Within SOGGA, Mg$_{2}$ScWO$_{6}$ [R3, No. 146] (R3 ordering, 12% unlike pairs) (remark: doubtful: it includes the strain energy of another functional's geometry) is found to have an E$_{rel}$ (reference: R3 ordering, 100% unlike pairs) of 157.8 meV/atom. Within GGA-PBEsol, Mg$_{2}$LaBiO$_{6}$ [R3, No. 146] (R3 ordering, 62% unlike pairs) is found to have an E$_{rel}$ (reference: R3 ordering, 100% unlike pairs) of 74.52 meV/atom.